First-principles data

PBEsol predicts that Ag₂S₃Si in Cc (at 4 GPa) has an atomic volume of 19.3 Å³/atom. mBEEF gives InRuSc₂ in P4/mmm (at 6 GPa) a DOS within ~0.2 eV of EF of 0.345 states/eV per atom and a mean Fermi speed of 5.769 10⁵ m/s. PBEsol predicts that Al4Ga4P3As4Sb in Pm has a calculated bandgap of 0.47 eV. PBEsol gives C₄Ta₃Zr in P-6m2 an intrinsic resistivity at 300 K of 46.8 μΩ cm. r²SCAN gives Ca2Cd2ZnTe5 in R3m a reciprocal of the direction-averaged inverse hole effective mass of 0.434 m₀. PBEsol predicts that Mn₃Mo in Immm (-0.8% biaxial strain in the (001) plane) has a net spin moment of 0.80 μB per atom. HSE06 predicts that ordered Ti₀.₅Zr₀.₅VN₂ in P3m1 (on the lattice of TiNbV2N4) has a DOS within ~0.2 eV of EF of 0.339 states/eV per atom. PBEsol gives CuRhSi₂Y in I-4m2 (on the lattice of YAuCuSi2) a phonon resistivity ρph perpendicular to c at T = 300 K of 37.12 μΩ cm, a phonon contribution to the c-axis resistivity at 300 K of 19.90 μΩ cm, an electron-phonon interaction constant lambda of 0.498 and an electronic MFP λe (T = 300 K) of 4.440 nm.